* diamond cubic Si (space group Fd-3m), Cl migration by the interstitial mechanism, path: the lowest for long-range travel, charge +1: r2SCAN meta-GGA (remark: this method missed its lab check) activation volume for migration (positive when the barrier increases with pressure) 2.7 Å^3, biaxial strain sensitivity of the activation energy for migration, (001) plane, tension positive, signed minimum over orientations -59 meV/%, dE_m/dε for in-plane biaxial strain, (001) plane (ε > 0 in tension, max. over orientations) 56 meV/%, minimum strain derivative of the migration barrier over orientations, uniaxial stress along [110] (tensile strain positive) -54 meV/%, maximum strain derivative of the migration barrier over orientations, uniaxial stress along [110] (tensile strain positive) 60 meV/%
* zinc blende Al0.83Sc0.17N doped with 12.5% In on the cation sites, stress-free, one quasi-random Al34Sc8In6N48 cell: DFT-LDA (remark: not checked against measurements) relative energy (wurtzite phase = 0) 58.5 meV per formula unit
* ZrF4(s) (space group C2/c), etch reaction ZrF4(s) + 2 HNMe2(g) → ZrF2(NMe2)2(g) + 2 HF(g): r²SCAN+rVV10 ΔE_rxn per atom removed (overall reaction) 4.91 eV
* a free-standing (101) film of 5 cation layers cut from tetragonal (P42/nmc) HfO2, indexed on a 3.6 × 3.6 × 5.2 Å cell, with 2 × (O replaced by 2 F) on each face per 45 Å² cell: PBEsol on r²SCAN+rVV10 geometries (remark: not checked against measurements; it may have no barrier to the lower form; only metastable) surface formation energy (mean of both faces, relative to the crystal and free HF and H2O at 0 K) -0.2 J m⁻², energy with respect to the bulk monoclinic (P21/c) phase and isolated HF and H2O molecules at 0 K 77.6 meV per cation, surface reaction energy for HF on the bare film, per O swapped for 2 F with H2O eliminated (negative if downhill) -2.018 eV, absolute electrostatic potential energy difference between the vacuum regions on either side of the slab 0.02 eV
* Nb-doped InGaZnO4 (R3m, 25% of Zn sites substituted, 3.1×10²¹ cm⁻³), crystal with Ga and Zn in separate layers, periodic array of neutral dopants, at the undoped r2SCAN lattice, no spin-orbit coupling: HSE06 on r²SCAN geometries (remark: not checked against measurements) Fermi level relative to the conduction band minimum 2.059 eV
* m-HfO2(010) between two W(110) contacts (5.6 extra O/nm²), Hf atom (bonded to 6 O at 1.99 to 2.11 Å; 2.9 Å into the monoclinic HfO2(010) from the electrode's outer plane) in a stack: LAK ΔSCF on r²SCAN geometries (remark: atoms' shifts narrowly missed their lab check; one small model of the interface; a final state screened by an electron from the metal, up to 1 eV under the poorly screened one; the shift's zero is unsure by a few tenths of an eV; the frozen core made Hf's shifts 21% too large in test molecules) Hf 4f binding energy shift relative to the average in monoclinic HfO2(010) at 3 to 5.5 Å from the metal 0.01 eV
* gas-phase conversion of SiH2I2 to SiH2INHNH2 via protonolysis by N2H4 with release of HI: ωB97X-D3(BJ) 298 K reaction entropy at 1 bar -7.9 J/(mol K), zero-point energy correction to the reaction enthalpy -12.7 kJ/mol
* the aqueous equilibrium [In(H2O)6]³⁺ + C6H4N3⁻ ⇌ [In(C6H4N3)(H2O)5]²⁺ + H2O, ligand, in any protonation state: benzotriazole: ωB97M-V/SMD//B3LYP-D4 with 12 explicit outer waters (remark: this method missed its lab check; the method's mean absolute error on like measurements is 1.8 log units) log10 of the stability constant at 25 °C 5.2, standard Gibbs free energy of reaction at 25 °C -29.4 kJ/mol
* CH3O adsorbate on a Si/Ti-terminated (131) slab of C54-type TiSi2 (bulk axes a < b < c): optB88-vdW//rev-vdW-DF2 (remark: the same calculation in rev-vdW-DF2 missed its lab check) formation energy taking CH4(g), H2O(g) and H2(g) as reference states -0.78 eV
* clean NiAl(110), Mo atom (in C5MoO5; bonded to 5 C, and to 2 Ni and 2 Al of the surface) of reacted Mo(CO)6 (split into C5MoO5 (on Al and Ni) and CO (on Ni)), coverage 1.08 per nm²: RPBE ΔSCF on r²SCAN+rVV10 geometries (remark: not checked against measurements; other products may be lower; less sure for a transition metal in a compound) vacuum-referenced Mo 3d5/2 binding-energy shift from Mo bonded to 6 C in gas-phase molybdenum hexacarbonyl (using the adsorbate-free surface's work function) -1.85 eV
* the reaction Al(N(CH3)2)F2* → AlF2* + N(CH3)2* on Al-terminated Al3Ta(110): r²SCAN+rVV10//rev-vdW-DF2 (remark: the same calculation in rev-vdW-DF2 missed its lab check) activation barrier relative to the adsorbed reactant 1.18 eV, transition-state energy referenced to the vapour-phase reactant -1.85 eV
* PEt3 adsorbed on α-cristobalite SiO2(101) with 4.9 single silanols per nm², coverage 0.61 per nm², intact: ωB97M-V//r²SCAN+rVV10 (remark: the same calculation in r2SCAN+rVV10 missed its lab check) E_ad (negative values indicate attraction to the surface) -0.83 eV